Within BEEF-vdW on rescaled rev-vdW-DF2 geometries, O in place of one Si atom 4.6 Å below the Si/Ti-terminated C54-TiSi2(131) surface (axes a < b < c, O relaxes off the site) (remark: the same calculation in rev-vdW-DF2 missed its lab check on pure metals) is found to have a substitution energy (O taken from gaseous H2O minus H2, Si returned to solid Si) of 1.98 eV. Ru in place of one Ni atom in the top plane of the ferromagnetic Ni(111) surface was studied in BEEF-vdW on rescaled rev-vdW-DF2 geometries (remark: the same calculation in rev-vdW-DF2 missed its lab check on pure metals), where its substitution energy (Ru taken from solid Ru, Ni returned to ferromagnetic solid Ni) equals 0.49 eV and its segregation energy (from the like site 4.0 Å deep, negative if this site is favored) equals 0.04 eV.